Computed values

At the r2SCAN+rVV10 level, NaICl6 (R-3) shows a density of 2.82 g/cc, an E<sub>compound</sub> − E<sub>competing</sub> phases of 33 meV atom⁻¹ and an E<sub>coh</sub> of 2.04 eV atom⁻¹. At the r2SCAN+rVV10 level, lead fluoroiodide (PbIF) (Pnma, #62) shows a density of 7.27 g/cc, an E<sub>compound</sub> − E<sub>competing</sub> phases of 17 meV atom⁻¹ and an E<sub>coh</sub> of 3.48 eV atom⁻¹. According to PBEsol, F<sub>3</sub>LiNa<sub>2</sub> (C2/m, #12) has a density of 2.77 g/cc. At the PBE level, Be<sub>3</sub>Ru (Pm-3m, #221) shows a density of 5.58 g/cc, an E<sub>compound</sub> − E<sub>competing</sub> phases of 47 meV atom⁻¹, an E<sub>coh</sub> of 4.76 eV atom⁻¹ and an electronic DOS g(E<sub>F</sub>) of 0.49 per eV per atom. At the r2SCAN+rVV10 level, zirconium tetrachloride (ZrCl<sub>4</sub>) (I4/mmm, #139) shows a density of 2.96 g/cc and an E<sub>coh</sub> of 4.28 eV atom⁻¹. In experiments on ZrCl4 (P2/c), the cohesive energy is 4.28 eV per atom (heats of formation). In experiments on ZrCl4 (phase not stated), the density is 2.8 g/cm³ (monoclinic). At the r2SCAN level, magnesium metaborate (MgB<sub>2</sub>O<sub>4</sub>) (C2/c, #15) shows a density of 3.33 g/cc, an E<sub>compound</sub> − E<sub>competing</sub> phases of 34 meV atom⁻¹ and an E<sub>coh</sub> of 6.36 eV atom⁻¹. At the r2SCAN+rVV10 level, o-phosphorus pentoxide shows a density of 2.74 g/cc, an E<sub>compound</sub> − E<sub>competing</sub> phases of 14 meV atom⁻¹ and an E<sub>coh</sub> of 5.20 eV atom⁻¹. Experimentally, P2O5 (Fdd2) has a density of 2.72 g/cm³ (O-form, orthorhombic). Experimentally, P4O10 (amorphous) has a cohesive energy of 1626.8 kcal/mol, or 5.0389 eV per atom (atomization enthalpy at 298 K, thermochemical enthalpies). According to r2SCAN+rVV10, BaPb<sub>4</sub>S<sub>5</sub> (I4/m, #87) has a density of 6.80 g/cc, an E<sub>compound</sub> − E<sub>competing</sub> phases of 7 meV atom⁻¹ and an E<sub>coh</sub> of 4.02 eV atom⁻¹. According to r2SCAN, ZnWO4 (P2/c) has a density of 7.91 g/cc, an E<sub>compound</sub> − E<sub>competing</sub> phases of -54 meV atom⁻¹ and an E<sub>coh</sub> of 5.61 eV atom⁻¹. In experiments on ZnWO4 (P2/c), the density is 7.8 g/cm³ (experimental density). According to r2SCAN+rVV10, LaSbSr<sub>3</sub>Te<sub>3</sub> (P4/mmm, #123) has a density of 5.17 g/cc, an E<sub>compound</sub> − E<sub>competing</sub> phases of 25 meV atom⁻¹ and an E<sub>coh</sub> of 4.43 eV atom⁻¹. At the r2SCAN level, C<sub>2</sub>LiO<sub>2</sub>Zr<sub>3</sub> (R-3m, #166) shows a density of 5.82 g/cc, an E<sub>compound</sub> − E<sub>competing</sub> phases of 28 meV atom⁻¹, an E<sub>coh</sub> of 6.93 eV atom⁻¹ and an electronic DOS g(E<sub>F</sub>) of 0.11 per eV per atom. According to PBE+D3, bismuth monochloride (BiCl) (C2/m, #12) has a density of 6.58 g/cc. According to r2SCAN+rVV10, CuKS (P4/nmm, #129) has a density of 3.76 g/cc and an E<sub>coh</sub> of 3.47 eV atom⁻¹. At the r2SCAN level, SrCaP2O7 (C2) shows a density of 3.30 g/cc, an E<sub>compound</sub> − E<sub>competing</sub> phases of 39 meV atom⁻¹ and an E<sub>coh</sub> of 5.75 eV atom⁻¹. According to r2SCAN+rVV10, Br<sub>2</sub>La<sub>2</sub>P (P-3m1, #164) has a density of 4.95 g/cc, an E<sub>compound</sub> − E<sub>competing</sub> phases of -16 meV atom⁻¹, an E<sub>coh</sub> of 5.07 eV atom⁻¹ and an electronic DOS g(E<sub>F</sub>) of 0.33 per eV per atom. According to r2SCAN+rVV10, CaNi<sub>2</sub>P<sub>2</sub> (I4/mmm, #139) has a density of 5.22 g/cc, an E<sub>compound</sub> − E<sub>competing</sub> phases of -46 meV atom⁻¹, an E<sub>coh</sub> of 4.77 eV atom⁻¹ and an electronic DOS g(E<sub>F</sub>) of 0.40 per eV per atom. At the vdW-DF-cx level, CaCu<sub>2</sub>O<sub>4</sub>Sr (P4/mmm, #123) shows a density of 5.39 g/cc, an E<sub>compound</sub> − E<sub>competing</sub> phases of 6 meV atom⁻¹ and an electronic DOS g(E<sub>F</sub>) of 0.17 per eV per atom. At the r2SCAN+rVV10 level, CCa<sub>3</sub>N (C2/m, #12) shows a density of 2.13 g/cc, an E<sub>compound</sub> − E<sub>competing</sub> phases of 98 meV atom⁻¹ and an E<sub>coh</sub> of 4.39 eV atom⁻¹. At the r2SCAN level, antifluorite rubidium selenide shows a density of 3.18 g/cc, an E<sub>compound</sub> − E<sub>competing</sub> phases of -180 meV atom⁻¹ and an E<sub>coh</sub> of 2.60 eV atom⁻¹. In experiments on it, the density is 3.22 g/cm³ and the cohesive energy is 2.78 eV per atom (heats of formation). At the r2SCAN+rVV10 level, Cl<sub>7</sub>Cs<sub>3</sub>Sn<sub>2</sub> (I4/mmm, #139) shows a density of 3.45 g/cc, an E<sub>compound</sub> − E<sub>competing</sub> phases of 26 meV atom⁻¹ and an E<sub>coh</sub> of 3.34 eV atom⁻¹. According to r2SCAN+rVV10, CrLuSe<sub>3</sub> (R3c, #161) has a density of 6.68 g/cc, an E<sub>compound</sub> − E<sub>competing</sub> phases of 105 meV atom⁻¹ and an E<sub>coh</sub> of 4.65 eV atom⁻¹. At the PBEsol level, Au<sub>2</sub>H<sub>4</sub>LiV<sub>3</sub> (P4/mmm, #123) shows a density of 9.77 g/cc and an electronic DOS g(E<sub>F</sub>) of 0.67 per eV per atom. At the r2SCAN level, AgO<sub>2</sub>Sr (P4/mmm, #123) shows a density of 6.37 g/cc, an E<sub>coh</sub> of 4.25 eV atom⁻¹ and an electronic DOS g(E<sub>F</sub>) of 0.148 per eV per atom. At the r2SCAN level, CaEr<sub>4</sub>Sn<sub>4</sub>Te<sub>11</sub> (P-1, #2) shows a density of 6.30 g/cc.